Calculations on the etch step (*O)3SiF + HF(g) + HF(g) → (*O)2SiF2 + *OH + HF(g) (HF breaking the Si-O back bond, with a second HF as the proton's relay) on α-cristobalite SiO2(101) with a surface fluorine density of 4.9 nm⁻² (periodic slab with a lateral area of 1.63 nm²) with HSE06-D3(BJ)//r2SCAN+rVV10 (remark: not checked against measurements; a better way to the gas may need less) yield an energy required to desorb the volatile reaction product of 0.31 eV.
With r2SCAN+rVV10, we obtain for a free-standing (111) film of 5 cation layers cut from cubic (Fm-3m) ZrO2 (with 2 H2O taken up on each face per 45 Å² cell) (remark: not checked against measurements; the film left that phase as it relaxed, and what it became depends on the search; sensitive to the arrangement of H) a ⟨d_bond⟩ in cation layer 1 from the higher-E_vac face of 2.131 angstrom, a ⟨d_bond⟩ in cation layer 2 from the higher-E_vac face of 2.140 angstrom, a ⟨d_bond⟩ in cation layer 3 from the higher-E_vac face of 2.147 angstrom, a ⟨d_bond⟩ in cation layer 4 from the higher-E_vac face of 2.148 angstrom and a ⟨d_bond⟩ in cation layer 5 from the higher-E_vac face of 2.149 angstrom.
Calculations on an adatom of Sb on free-standing monolayer GaS with HSE06 yield a lowest-energy charge state for a mid-gap Fermi level of 0.00 e, a maximum stable charge state of 1 e and a lower limit of the stable charge-state range of -1 e.
With r2SCAN with a full core hole, we obtain for an O atom (of a hydroxyl; neighbours In at 2.12 Å (which has 6 O), In at 2.14 Å (6 O); H at 0.980 Å; 0.98 Å from the defect) at interstitial H (charge +1; as a hydroxyl; nearest metals Ga at 2.5 Å, Ga at 2.5 Å, In at 2.7 Å, In at 2.7 Å and In at 3.0 Å) in non-crystalline InGaZnO4 formed by cooling at 3 kelvin per picosecond (broadening width 1 eV, energies corrected to reproduce the experimental peak in ZnO) (remark: not checked against measurements; a learned potential made the glass) a peak absorption cross section at the oxygen K edge (1st peak out of 2) of 1.06 Mb and a X-ray absorption cross-section σ at the 2nd of 2 O K-edge peaks of 1.12 Mb.
With harmonic transition-state theory on RPBE//rev-vdW-DF2, we obtain for the reaction Ti(N(CH3)2)2* → Ti(CH3NCH2)(N(CH3)2)* + H* on Si-terminated C49-TiSi2(021) (axes a < c < b) (remark: the barrier may be too low, as DFT didn't follow the whole path) a log10 of the forward rate coefficient in s⁻¹ at 200 °C of 1.5, a log10 of the forward rate coefficient in s⁻¹ at 300 °C of 3.2, a log10 of the forward rate coefficient in s⁻¹ at 400 °C of 4.5 and a log10 kb (s⁻¹ per site, unit coverages) at 300 °C of 3.5.
With harmonic transition-state theory on r2SCAN+rVV10//rev-vdW-DF2, we obtain for the transfer of one hydrogen atom from adsorbed Mo(NH)F3 to the Mo/N-terminated β-Mo2N(001) surface to leave adsorbed MoNF3 (remark: the same calculation in rev-vdW-DF2 missed its lab check on barriers) a log10 of the forward rate coefficient in s⁻¹ at 200 °C of 2.8, a log10 of the forward rate coefficient in s⁻¹ at 300 °C of 4.6, a log10 of the forward rate coefficient in s⁻¹ at 400 °C of 5.9 and a log10 kb (s⁻¹ per site, unit coverages) at 300 °C of 3.3.
Calculations on the isolated neutral Ga–Au diatomic system (lowest-energy state found, separate α and β spatial orbitals) with scalar-relativistic ωB97M-V (remark: unlike r2SCAN's) yield a N↑ − N↓ at 1.2 Å separation of 0.00.
Calculations on WF3 adsorbed on W(110) with rev-vdW-DF2 yield a shortest bond from adsorbate W to surface W of 2.59 angstrom, a smallest bond length between F of the adsorbate and W of the surface of 2.15 angstrom and a r_max(W–F), adsorbate-internal bonds of 2.02 angstrom.